Simulation summary

DFT-PBEsol predicts that Pt2AgCu3 [P4/mmm, no. 123] has a resistivity–mean free path product in the basal plane of 7.880 10⁻¹⁶ Ω m², a (ρλ)_c of 10.46 10⁻¹⁶ Ω m², a ν_VRH of 0.349, a polycrystalline longitudinal sound velocity of 4.415 km s⁻¹, a transverse elastic wave velocity in the polycrystal of 2.129 km s⁻¹ and a Debye temperature ΘD from the average sound velocity of 299.4 K. rMS-RPBEl gives monoclinic WP2 ((100) biaxial strain, ε = -3%) a density of electronic states g(E) within roughly 0.2 eV on either side of the Fermi level of 0.292 states/eV per atom, an E_strained − E_unstrained of 35.52 meV per atom and an average in-plane stress (tensile positive) of -13.31 GPa.